Calculated properties

r2SCAN+rVV10 predicts that Ti2SSeTe2 [R3m] has a shear modulus (Hill average) of 22.80 GPa, a Young's modulus (Hill average) of 56.71 GPa, an elastic constant C11 of 117.4 GPa, an elastic constant C12 of 37.16 GPa and an elastic constant C13 of 9.68 GPa.
PET-OMat-S (machine-learned potential) gives ZrSnS₄ [P-4m2, tetragonal] a shear modulus (Hill average) of 23.52 GPa, a Young's modulus (Hill average) of 58.25 GPa, an elastic constant C11 of 79.11 GPa, an elastic constant C12 of 11.58 GPa, an elastic constant C13 of 24.41 GPa and an elastic constant C33 of 55.96 GPa.